DFT results

At the r2SCAN+rVV10 level, Sr₆Te₅Se (C2/m) (evaluated at temperature T = 300 K) shows an intragrain lattice thermal conductivity along a for a grain size of 100 nm of 4.2 W/(m K), an intragranular κ_lat along the b axis (grain size 100 nm) of 3.6 W/(m K) and a κL along c in a single 100 nm grain of 4.2 W/(m K).
At the r2SCAN + spin-orbit coupling level, valence-band holes in potassium nickel sulfide K₂Ni₃S₄ (Fddd) (remark: The undoped crystal's own electrons and holes change the coefficient by 10 μV/K or more up to 10¹⁸ per cm³ at 600 K and up to 10¹⁹ at 900 K, and the second set's often at heavier doping and lower temperature too. Those values, of which some even have their sign reversed, hang on the gap, and on giving electrons and holes the same relaxation time. r2SCAN usually makes a gap too narrow. HSE06 gives these bands a gap of 2.20 eV) shows a Seebeck coefficient at 300 K and a carrier concentration of 1e+18 cm⁻³ of 690 uV/K, a Seebeck coefficient at 300 K and a carrier concentration of 1e+19 cm⁻³ of 491 uV/K, a Seebeck coefficient at 300 K and a carrier concentration of 1e+20 cm⁻³ of 293 uV/K and a Seebeck coefficient at 300 K and a carrier concentration of 1e+21 cm⁻³ of 101 uV/K.
At the HSE06 + spin-orbit coupling level, the barium strontium calcium telluride Ba₂SrCa₃Te₆ (C2/m) shows an intrinsic carrier conc. (T = 900 K) of 3.7e+14 per cm³.
According to r2SCAN+rVV10, LuOBr (P4/nmm) (evaluated at temperature T = 300 K) has a phonon frequency at which cumulative κ_lat reaches 50% of the total of 81 cm⁻¹ and a phonon frequency at which cumulative κ_lat reaches 90% of the total of 453 cm⁻¹.